Calculated properties

Calculations on Hg$_2$Zn$_5$S$_6$Te (space group R3m, #160) (under biaxial strain of +2% in the (0001) plane) with SevenNet-l3i5 (machine-learned potential) yield a strain energy of 5.412 meV/atom and a mean in-plane stress σ$_∥$ (positive = tensile) of 1.813 GPa.
Calculations on rock salt InN (space group Fm$\bar{3}$m, #225) (+1.6% [001] uniaxial strain) with GGA-PBEsol yield a strain energy of 2.228 meV/atom and a uniaxial stress (tension positive) of 3.434 GPa.
With PET-OMAD-S (machine-learned potential), we obtain for HfZrTi$_2$N$_4$ (space group R3m, #160) (under biaxial strain of +2% in the (0001) plane) a strain energy of 9.933 meV/atom and a mean in-plane stress σ$_∥$ (positive = tensile) of 7.501 GPa.
Calculations on BaPbSn$_2$O$_6$ (space group P4/mmm, #123) (under biaxial strain of +0.8% in the (001) plane) with GGA-PBE yield a strain energy of 1.403 meV/atom and a mean in-plane stress σ$_∥$ (positive = tensile) of 2.168 GPa.
Calculations on a two-dimensional (2D) nanosheet of WSSe (biaxial strain ε$_∥$ = -2%) with GFN1-xTB (tight binding) yield a strain energy of 10.33 meV/atom and a mean in-plane 2D stress (positive = tensile) of -2.836 N/m.
Calculations on a sheet of SnO (+4% biaxial strain in its plane) with GGA-PBEsol yield a strain energy of 23.62 meV/atom and a mean in-plane 2D stress (positive = tensile) of 2.539 N/m.
Calculations on Ir$_2$CoNiSi$_4$ (space group Pm, #6) (shear strain of +1.8% between the [001] and [010] directions) with MACE-MPA-0 (machine-learned potential) yield a strain energy of 1.734 meV/atom and a tangential stress of 2.308 GPa.
Calculations on KRbAu$_2$ (space group Fm$\bar{3}$m, #225) (under biaxial strain of -1.6% in the (001) plane) with PBEsol+D3 yield a strain energy of 1.133 meV/atom and a mean in-plane stress σ$_∥$ (positive = tensile) of -0.408 GPa.